lithium disulfide (P63/mmc), +3% biaxial strain in the (0001) plane
functional: DFT (LDA)
CBM effective mass: 0.55 m_e

CrRaS2 (P4/nmm), spins alternating (100) planes
functional: DFT-PBEsol
remark: doubtful: the gap is so narrow that the bands may be crossed or inverted
calculated band gap E_g: 0.03 eV

V2Al (I4/mcm)
functional: AM05
remark: doubtful
volume per atom: 14.2 Å3/atom

CCo3Pu (Pm-3m)
functional: DFT-PBEsol
volume per atom: 11.6 Å3/atom

Cd3Te7Zn4 (Cm)
functional: SevenNet-l3i5 (machine-learned potential)
compression modulus: 40 GPa

C3Pb4Si (P-6m2)
functional: rev-vdW-DF2
volume per atom: 22.8 Å3/atom

epsilon-indium(III) sulfide, +1.5% uniaxial strain along [0001]
functional: GLLB-SC
CBM effective mass: 0.11 m_e

CoCuNi (I4mm)
functional: DFT (LDA)
net spin moment: 0.71 μB/atom

HfFe6Ge6 (P6/mmm), -2.4% biaxial strain in the (10-10) plane, other dimensions held
functional: AM05
net spin moment: 0.52 μB/atom

HgMnNi6 (P-6m2)
functional: DFT-r2SCAN
volume per atom: 12.2 Å3/atom

HgTi2C (R-3m)
functional: DFT-PBEsol
density of states within about 0.2 eV of the Fermi energy: 0.472 states/eV per atom
average v_F: 3.450 10⁵ m/s

In6AlN5Sb2 (R3m)
functional: PET-OMAD-S (machine-learned potential)
formation energy per atom: -0.01 eV/atom